Simulation summary

| Formula | Symmetry | System | Method | Remark | Result |
|---|---|---|---|---|---|
| NH2/H-terminated Si(100)-(2×1) (one of each per dimer, all NH2 on one side of the row) | - | etch step (*Si)2(*SiH)Si(NH2) + HF(g) + H2O(g) → (*Si)2SiF(NH2) + *SiH2 + H2O(g) (HF breaking the Si-Si dimer bond, with H2O as the proton's relay), in-plane cell area of 1.18 nm² | transition-state theory on RPBE//r²SCAN+rVV10 | r2SCAN+rVV10 missed its lab check on barriers | log10 of the rate constant of crossing the barrier in s⁻¹ (from the adsorbed state, 25 °C) -21.3; log10 of the rate constant of crossing the barrier in s⁻¹ (from the adsorbed state, 250 °C) -6.9; log10 of the rate constant of crossing the barrier in s⁻¹ (from the adsorbed state, 600 °C) 0.8 |
| beta-Si3N4 | P63/m | Rh on Si's site | r2SCAN meta-GGA | the spin is unsure | local moment on the Rh atom (charge 0, in its PAW sphere) 0.57 μB; local moment on the Rh atom (charge -1, in its PAW sphere) 1.23 μB; local moment on the Rh atom (charge -2, in its PAW sphere) 2.04 μB; local moment on the Rh atom (charge -4, in its PAW sphere) 0.63 μB |